First-principles data

Within DFT (r2SCAN), H_i in CoErSi [Pnma, No. 62] (remark: 4f moments left out) is found to have an Eb of one added H atom of 0.20 eV, a relaxation volume Ω_rel of an interstitial hydrogen atom of 3.7 Å3 and a H-induced change in net cell magnetic moment (one atom added) of 0.10 Bohr magnetons.

Within DFT (r2SCAN), interstitial H in V4C3 [Cmmm] (remark: in a cell of 14 atoms) is found to have an Eb of one added H atom of 0.47 eV and a relaxation volume Ω_rel of an interstitial hydrogen atom of 0.3 Å3.

Within DFT (r2SCAN), H_i in monoclinic Ni4B3 is found to have an Eb of one added H atom of -0.55 eV, a relaxation volume Ω_rel of an interstitial hydrogen atom of 1.9 Å3 and a H-induced change in net cell magnetic moment (one atom added) of 0.00 Bohr magnetons.

Within DFT (r2SCAN), interstitial H in Mo2AlC MAX phase [P63/mmc] is found to have an Eb of one added H atom of -0.67 eV, a relaxation volume Ω_rel of an interstitial hydrogen atom of 1.5 Å3 and a H-induced change in net cell magnetic moment (one atom added) of 0.00 Bohr magnetons.

H_i in Ni2Ca5Sb [I4/mcm, No. 140] was studied in DFT (r2SCAN), where its Eb of one added H atom equals 0.88 eV, its relaxation volume Ω_rel of an interstitial hydrogen atom equals -4.6 Å3 and its H-induced change in net cell magnetic moment (one atom added) equals 0.00 Bohr magnetons.

H_i in SnHg2SiP4 [I-4, No. 82] was studied in DFT (r2SCAN) (remark: may include the filling of a band), where its Eb of one added H atom equals -1.15 eV.

Interstitial H in PtN2 [Pa-3] was studied in DFT (r2SCAN), where its Eb of one added H atom equals -2.51 eV, its relaxation volume Ω_rel of an interstitial hydrogen atom equals 6.6 Å3 and its H-induced change in net cell magnetic moment (one atom added) equals 1 Bohr magnetons.

Within r2SCAN+rVV10, H_i in Tb5TlTe4 [I4/m, No. 87] (remark: 4f moments left out) is found to have an Eb of one added H atom of -0.18 eV, a relaxation volume Ω_rel of an interstitial hydrogen atom of 2.7 Å3 and a H-induced change in net cell magnetic moment (one atom added) of 0.00 Bohr magnetons.

H_i in Cd2Au4La [I4/mmm, No. 139] was studied in DFT (r2SCAN), where its Eb of one added H atom equals -0.35 eV, its relaxation volume Ω_rel of an interstitial hydrogen atom equals 2.1 Å3 and its H-induced change in net cell magnetic moment (one atom added) equals 0.00 Bohr magnetons.

Interstitial H in Sr3Sn5 [Cmcm] was studied in DFT (r2SCAN), where its Eb of one added H atom equals -0.11 eV, its relaxation volume Ω_rel of an interstitial hydrogen atom equals 3.1 Å3 and its H-induced change in net cell magnetic moment (one atom added) equals 0.00 Bohr magnetons.

H_i in Gd5Te7 [C2/m, No. 12] was studied in DFT (r2SCAN), where its Eb of one added H atom equals -0.10 eV, its relaxation volume Ω_rel of an interstitial hydrogen atom equals 6.7 Å3 and its H-induced change in net cell magnetic moment (one atom added) equals 0.03 Bohr magnetons.

H_i in Ga3Cu2Tb [P6/mmm, No. 191] was studied in DFT (r2SCAN) (remark: 4f moments left out), where its Eb of one added H atom equals -0.42 eV, its relaxation volume Ω_rel of an interstitial hydrogen atom equals 3.7 Å3 and its H-induced change in net cell magnetic moment (one atom added) equals 0.00 Bohr magnetons.

Interstitial H in Ti5Si4 [P41212] was studied in DFT (r2SCAN), where its Eb of one added H atom equals 0.23 eV, its relaxation volume Ω_rel of an interstitial hydrogen atom equals 0.7 Å3 and its H-induced change in net cell magnetic moment (one atom added) equals 0.00 Bohr magnetons.

Within DFT (r2SCAN), H_i in AlMg11Ca [C2/m, No. 12] is found to have an Eb of one added H atom of 0.11 eV, a relaxation volume Ω_rel of an interstitial hydrogen atom of 1.4 Å3 and a H-induced change in net cell magnetic moment (one atom added) of 0.00 Bohr magnetons.

Within DFT (r2SCAN), H_i in Mn2SrAs2 [I4/mmm, No. 139] is found to have an Eb of one added H atom of -0.82 eV, a relaxation volume Ω_rel of an interstitial hydrogen atom of 1.0 Å3 and a H-induced change in net cell magnetic moment (one atom added) of 1 Bohr magnetons.

Within DFT (r2SCAN), H_i in Zn3Mo3N [Fd-3m, No. 227] is found to have an Eb of one added H atom of -0.45 eV, a relaxation volume Ω_rel of an interstitial hydrogen atom of 1.4 Å3 and a H-induced change in net cell magnetic moment (one atom added) of 0.00 Bohr magnetons.

Within DFT (r2SCAN), H_i in epsilon-Ni3N is found to have an Eb of one added H atom of 0.02 eV, a relaxation volume Ω_rel of an interstitial hydrogen atom of 2.0 Å3 and a H-induced change in net cell magnetic moment (one atom added) of 0.00 Bohr magnetons.

H_i in Al6Fe [Cmcm, No. 63] was studied in DFT (r2SCAN), where its Eb of one added H atom equals -0.57 eV, its relaxation volume Ω_rel of an interstitial hydrogen atom equals 2.4 Å3 and its H-induced change in net cell magnetic moment (one atom added) equals 0.00 Bohr magnetons.

Within DFT (r2SCAN), H_i in Zr3SiO8 [I-42m, No. 121] (remark: may include the filling of a band) is found to have an Eb of one added H atom of -2.62 eV.

Within DFT (r2SCAN), H_i in HfY2N3 [Immm, No. 71] is found to have an Eb of one added H atom of -0.84 eV, a relaxation volume Ω_rel of an interstitial hydrogen atom of 3.9 Å3 and a H-induced change in net cell magnetic moment (one atom added) of 0.00 Bohr magnetons.

H_i in Zn10Rh18CrB8 [P4/mbm, No. 127] was studied in DFT (r2SCAN), where its Eb of one added H atom equals -0.02 eV, its relaxation volume Ω_rel of an interstitial hydrogen atom equals 3.9 Å3 and its H-induced change in net cell magnetic moment (one atom added) equals 0.00 Bohr magnetons.

H_i in Hf3Ge [P42/n, No. 86] was studied in DFT (PBEsol), where its Eb of one added H atom equals 1.00 eV, its relaxation volume Ω_rel of an interstitial hydrogen atom equals 1.3 Å3 and its H-induced change in net cell magnetic moment (one atom added) equals 0.00 Bohr magnetons.

Within r2SCAN+rVV10, H_i in Ga7InSb8 [F-43m, No. 216] is found to have an Eb of one added H atom of -1.51 eV, a relaxation volume Ω_rel of an interstitial hydrogen atom of 17.0 Å3 and a H-induced change in net cell magnetic moment (one atom added) of 0.00 Bohr magnetons.

Within revTPSS, interstitial H in La2AgIn8 [P4/mmm] (remark: in a cell of 22 atoms) is found to have an Eb of one added H atom of -0.38 eV and a relaxation volume Ω_rel of an interstitial hydrogen atom of -0.1 Å3.